HfPa2SiN2 (space group #59) / DFT-r2SCAN / total magnetic moment per atom 0.0 Bohr magnetons per atom
thallium strontium yttrium oxide Tl3Sr2YO8 (space group #11) / DFT-r2SCAN / E_form -2.0 eV per atom
SrO(100) [Fm-3m] grown on RbLaO2(10-14) [R-3m] / r2SCAN+rVV10 / work of interfacial separation 0.368 J/m2 / shortest distance across the interface 2.75 angstrom / potential step due to the interface dipole 0.345 eV
TbHg(110) [Pm-3m] grown on ZnS(110) [F-43m] / r2SCAN+rVV10 (remark: this method failed a lab check: work of separation) / work of interfacial separation 1.80 J/m2
SrCl2(111) [Fm-3m] grown on PbS(111) [Fm-3m] / r2SCAN+rVV10 / work of interfacial separation 0.180 J/m2 / shortest distance across the interface 3.44 angstrom / potential step due to the interface dipole 0.206 eV
Zr(0001) on top of YF3(111) / r2SCAN+rVV10 with HSE06 band edges / electron Schottky barrier 2.92 eV
PdCoO2(0001) [R-3m] grown on TiSb2(110) [I4/mcm] / r2SCAN+rVV10 / work of interfacial separation 4.14 J/m2 / shortest distance across the interface 2.52 angstrom / work function of PdCoO2 minus that of TiSb2 -0.193 eV
Cd2Sr2SbAsF2 (space group #51) / DFT-r2SCAN / density ρ 5.85 g/cm³ / formation energy with respect to competing phases 36 meV/atom / cohesion energy 3.62 eV per atom
La(100) [Fm-3m] grown on LiCl(100) [Fm-3m] / r2SCAN+rVV10 / shortest distance across the interface 3.06 angstrom / potential step due to the interface dipole 0.568 eV
BeTe(001) covered by Gd / r2SCAN with HSE06 band edges (remark: this method failed a lab check: a barrier's change between two contacts on one III–V crystal; this method failed a lab check: a barrier's change between two nitrides or other such compounds on Si or Ge; 4f levels left out) / electron Schottky barrier 1.28 eV / hole Schottky barrier 1.13 eV
ZnO(11-20) [P63mc] grown on FeS2(100) [Pa-3] / r2SCAN+rVV10 / work of interfacial separation 1.90 J/m2 / shortest distance across the interface 2.16 angstrom / potential step due to the interface dipole -0.153 eV
Ca3SiO(100) [Pnma]/BeS(110) [F-43m] interface / r2SCAN+rVV10 with HSE06 band edges / valence-band offset (Ca3SiO minus BeS) 3.54 eV / conduction-band offset (Ca3SiO minus BeS) 0.0112 eV